According to LAK on r²SCAN geometries, an O atom (bonded to 2 Ga and 1 Zn; 2.30 Å from the defect) at an O vacancy holding one H (charge +1; as H on metal; the missing O was bonded to 2 Ga and 1 Zn; nearest metals Ga at 1.7 Å, Zn at 1.8 Å, Ga at 2.1 Å, Zn at 3.6 Å and In at 3.6 Å) in amorphous InGaZnO₄ cooled from the melt at 3 K/ps (remark: such values missed their lab check; a learned potential made the glass; includes a lasting rearrangement of the glass; the sign means little, as η is near 1) has a C_Q(¹⁷O) of 5.84 MHz.